DFT results

At the r²SCAN+rVV10 level, the reaction CH3* → CH2* + H* (decomposition of an adsorbed fragment; the group's H moves to a surface P atom that is three or more bonds from its site, and its C atom bonds to a surface Ga atom that is two bonds from its site) at two bonded surface atoms (Ga-CH3 and P-H) on GaP(110) slab, otherwise clean (cell area 1.25 nm²) (remark: charges from the smooth valence density) shows an effective Bader charge at the TS geometry of the Ga atom taking part in the reaction of 0.83 e, an effective Bader charge at the TS geometry of the P atom taking part in the reaction of -0.60 e, an effective Bader charge at the TS geometry of the C atom taking part in the reaction of -0.58 e and an effective Bader charge at the TS geometry of the H atom taking part in the reaction of 0.04 e.
According to r²SCAN+rVV10, the reaction C2H5* + H* → C2H6(g) (recombinative desorption) at two top atoms that face each other across a trough (Ga-C2H5 and Sb-H) on otherwise clean GaSb(110) (1.58 nm² cell) has a Bader atomic charge Q(Ga) of the reacting atom in the transition-state structure of 0.53 e, a Bader atomic charge Q(Sb) of the reacting atom in the transition-state structure of -0.26 e, a Bader atomic charge Q(H) of the reacting atom in the transition-state structure of 0.03 e and a Bader atomic charge Q(C) of the reacting atom in the transition-state structure of -0.39 e.